Computed values

Crystal & Space group & Theory & Result \\
\hline
Ti$_2$NSb & P6$_3$/mmc & r²SCAN & theoretical density 6.626 g/cm3; average nearest-neighbour interatomic distance 2.313 Å; a-axis lattice constant 3.254 Å; cell length c 12.65 Å; mean Sb-site bond distance (CN = 6) 2.865 Å \\
Y6Sb3TeSe2 & C2/m & r²SCAN & theoretical density 5.880 g/cm3; average nearest-neighbour interatomic distance 2.980 Å; a-axis lattice constant 13.55 Å; length of lattice vector b 6.066 Å; cell length c 8.574 Å; β angle of the conventional unit cell 108.3 degrees \\
LaKSi$_2$O$_6$ & Fm$\bar{3}$m & HSE & theoretical density 5.637 g/cm3; average nearest-neighbour interatomic distance 1.976 Å; a-axis lattice constant 7.300 Å; mean Si-site bond distance (CN = 6) 1.825 Å \\
LiCaBr3 & R3c & r²SCAN & theoretical density 3.399 g/cm3; average nearest-neighbour interatomic distance 2.719 Å; a-axis lattice constant 7.071 Å; cell length c 19.41 Å; average distance between Br and its 4 nearest neighbours 2.847 Å \\